Crystal & Symmetry & System & Method & Remark & Result \\
\hline
InGa2AlO6 & R-3, rhombohedral & (0001) in-plane biaxial strain of +1.5%, no out-of-plane cell relaxation & MACE-MPA-0 (machine-learned potential) & - & strain energy per atom 7.162 meV atom⁻¹; mean in-plane stress σ_∥ (positive = tensile) 6.833 GPa \\
ordered Sn0.5Si0.5O2 & Cmmm, orthorhombic & (001) in-plane biaxial strain of -3% & SevenNet-l3i5 (machine-learned potential) & - & strain energy per atom 19.20 meV atom⁻¹; mean in-plane stress σ_∥ (positive = tensile) -9.779 GPa \\
Co3Si & P63/mmc & +2.4% uniaxial strain along [0001], other dimensions held & GFN1-xTB (tight binding) & - & strain energy per atom 8.151 meV atom⁻¹; uniaxial stress σ (positive in tension) 8.194 GPa \\
Pb6S5 & C2/m, monoclinic & (001) in-plane biaxial strain of +2% & HISS & - & strain energy per atom 3.571 meV atom⁻¹; mean in-plane stress σ_∥ (positive = tensile) 1.041 GPa \\
ordered BeTe0.75Se0.25 & Amm2, orthorhombic & (010) in-plane biaxial strain of +3% & GFN1-xTB (tight binding) & - & strain energy per atom 18.45 meV atom⁻¹; mean in-plane stress σ_∥ (positive = tensile) 4.421 GPa \\
wurtzite-derived Mg2PN3 & - & (100) in-plane biaxial strain of +2%, no out-of-plane cell relaxation & DFT (r2SCAN) & - & strain energy per atom 9.186 meV atom⁻¹; mean in-plane stress σ_∥ (positive = tensile) 6.995 GPa \\
ZrAuIn & F-43m, cubic & (111) in-plane biaxial strain of -2.25%, no out-of-plane cell relaxation & vdW-DF3-opt2 & - & strain energy per atom 20.63 meV atom⁻¹; mean in-plane stress σ_∥ (positive = tensile) -6.781 GPa \\
Pd5SnSe2 & I4/mmm, tetragonal & (001) in-plane biaxial strain of +3%, no out-of-plane cell relaxation & r2SCAN+D3(BJ)-ATM & doubtful & strain energy per atom 12.10 meV atom⁻¹ \\
InGa2AlSb4 & P-42m, tetragonal & (001) in-plane biaxial strain of -1% & DFT-PBEsol & - & strain energy per atom 1.460 meV atom⁻¹; mean in-plane stress σ_∥ (positive = tensile) -0.786 GPa \\
BeZn3Te4 & R3m, rhombohedral & shear strain of +2.25% between the [1-100] and [0001] directions & PET-OMAD-S (machine-learned potential) & - & strain energy per atom 0.951 meV atom⁻¹; σ_shear 0.514 GPa \\
zinc-blende SiGe & F-43m & +1% biaxial strain in the (110) plane & DFT (r2SCAN) & - & strain energy per atom 2.490 meV atom⁻¹; mean in-plane stress σ_∥ (positive = tensile) 1.945 GPa \\
TaNbMo8 & Cmmm & +2% biaxial strain in the (001) plane, other dimensions held & hybrid DFT (HSE06) & - & strain energy per atom 22.93 meV atom⁻¹; mean in-plane stress σ_∥ (positive = tensile) 11.12 GPa \\